At the DFT-HSE06 level, a nearest-neighbor N_O–V_Ga pair in β-gallia in C2/m, monoclinic (with the Ga site 4-coordinated by O (⟨d⟩ = 1.84 Å) and the O site 3-coordinated by Ga (⟨d⟩ = 1.87 Å), net spin moment 1 μ_B at q = +1, 2 μ_B at q = 0, q = +1 metastable) (remark: it has rearranged away from the named sites; the same atoms are lower as another defect; one charge is never the lowest (negative U); one vibration describes it poorly; such values missed their lab check) shows a Huang–Rhys factor S for relaxation in charge state +1 from the geometry of charge state 0 of 27, an effective phonon frequency ħΩ for charge state +1 in the +1/0 configuration coordinate diagram of 85 meV and an effective phonon frequency ħΩ for charge state 0 in the +1/0 configuration coordinate diagram of 48 meV.
At the DFT-HSE06 level, a nearest-neighbor N_O–H_i pair in alpha-quartz silicon dioxide in P3221, trigonal (net magnetization 1 μB (q = -1), 0 μB (q = -2), metastable geometry for q = -2) (remark: one charge is never the lowest (negative U); the pair isn't bound at some charges; one vibration describes it poorly; such values missed their lab check) shows a Huang–Rhys factor S for relaxation in charge state -1 from the geometry of charge state -2 of 22, an effective phonon frequency ħΩ for charge state -1 in the -1/-2 configuration coordinate diagram of 107 meV, an effective phonon frequency ħΩ for charge state -2 in the -1/-2 configuration coordinate diagram of 57 meV and a PL FWHM (0 K, hole capture, initial charge -2) of 0.60 eV.
At the DFT-r2SCAN level, the point defect V_Hf in HZO in Pc, monoclinic (N↑ − N↓ equivalent to 0 μB at q = 0 and 1 μB at q = -1) (remark: the same atoms are lower as another defect; a lower electronic state was found; one vibration describes it poorly; such values missed their lab check) shows a Huang–Rhys factor S for relaxation in charge state 0 from the geometry of charge state -1 of 18, an effective phonon frequency ħΩ for charge state 0 in the 0/-1 configuration coordinate diagram of 75 meV, a Huang–Rhys factor S for relaxation in charge state -1 from the geometry of charge state 0 of 110 and an effective phonon frequency ħΩ for charge state -1 in the 0/-1 configuration coordinate diagram of 32 meV.